Computed values

anhydrite (calcium sulfate) [Cmcm, #63] (under biaxial strain of -1.5% in the (010) plane) was studied in HSE06@PBE, where its calculated band gap equals 8.23 eV.